First-principles data

Al₂Ga₆P₅Sb₃ in R3m, rhombohedral | PET-OMAD-S (machine-learned potential) | cell volume per atom 23 Å^3/atom